Within r²SCAN, the Cu-Ag compound Cu7Ag [Fm-3m] is found to have a V/N of 12 Å³ per atom. Sn4GeSiC2 [Pm] (2 GPa) was studied in vdW-DF2, where its electronic DOS in a window of about ±0.2 eV centered on the Fermi energy equals 0.191 states/eV per atom. Within WC, MnAs2O6 [P-31m] (parallel magnetic moments) is found to have a V/N of 11 Å³ per atom. Within PET-OMat-S (machine-learned potential), the molybdenum tin selenide MoSn3Se8 [P-3m1] (remark: doubtful: it includes the strain energy of another functional's geometry) is found to have a ΔEf of -0.3 eV atom⁻¹. Within HSE06, Ti4Ir2Si3Ge [Immm] (remark: doubtful: it includes the strain energy of another functional's geometry) is found to have a total-energy difference E − E(ordered Amm2) of -1.465 meV/atom. Within r²SCAN, the Sc-Pt-Au compound ScPtAu2 [P4/mmm] (same cell size and shape as ScPtPd2) is found to have an electronic DOS in a window of about ±0.2 eV centered on the Fermi energy of 0.753 states/eV per atom and a mean Fermi velocity ⟨vF⟩ of 3.195 10⁵ m/s. Within r²SCAN, the yttrium lanthanum antimonide Y4LaSb5 [I4/m] is found to have a calculated band gap of 0.0 eV. CsRbIrCl4Br2 [I-4m2] (+3.6% equibiaxial strain in (001)) was studied in optB88-vdW (remark: doubtful: the smearing may have much effect on the result), where its magnetization M equals 0.0 μB/atom. Within PBEsol, In3GaAs3Sb [P4/mmm] is found to have an electronic DOS in a window of about ±0.2 eV centered on the Fermi energy of 0.539 states/eV per atom. VRuNiSi3 [Pmm2] was studied in HSE06, where its calculated band gap equals 0.0 eV. Sb4Se3 [R-3m] was studied in MS0 (remark: doubtful: it includes the strain energy of another functional's geometry), where its ΔEf equals -0.1 eV atom⁻¹. the Ta-Nb-Mo compound TaNbMo2 [Pmmm] was studied in MACE-MPA-0 (machine-learned potential) (remark: without LO-TO splitting), where its maximum zone-center phonon frequency (no LO-TO splitting) equals 233 cm-1. the platinum nickel aluminum silicide Pt4NiAl2Si3 [Amm2] was studied in r²SCAN (remark: doubtful), where its electronic DOS in a window of about ±0.2 eV centered on the Fermi energy equals 0.281 states/eV per atom. Within r²SCAN, the zirconium ruthenium cobalt germanide ZrRuCoGe [P4_2/mmc] is found to have a ρ_calc of 9.163 g/cc and an average distance from each atom to its closest neighbor of 2.671 angstrom. Within PET-OMAD-S (machine-learned potential), the niobium molybdenum germanide Nb2MoGe2 [P4/mbm] is found to have a Voigt–Reuss–Hill shear modulus of 91.20 GPa, a Hill Young's modulus EH of 235.0 GPa, an elastic stiffness c11 of 306.2 GPa, an elastic stiffness c12 of 139.7 GPa, an elastic stiffness c13 of 136.9 GPa and an elastic stiffness c33 of 239.7 GPa. the Zr-Co-Sn compound ZrCoSn [P-62m] was studied in r²SCAN (remark: doubtful: the average over energy may be far from the value at the Fermi level itself, and can even change the other way), where its electronic DOS in a window of about ±0.2 eV centered on the Fermi energy equals 0.303 states/eV per atom.